We ran PBEsol on r2SCAN+rVV10 geometries on a ferroelectric Pca2_1 Hf0.5Zr0.5O2(001) film sandwiched between Ti-terminated TiN(111) electrodes under short-circuit conditions (8 cation planes thick, ordered alloy, rock-salt TiN strained to fit the film, abrupt single-domain model, polarization counted from cubic fluorite, with La in place of all the outermost cations and 1/2 O removed for each outermost cation at its top interface) (remark: not checked against measurements) and found that its energy per unit area for upward polarization relative to downward is -0.24 J/m².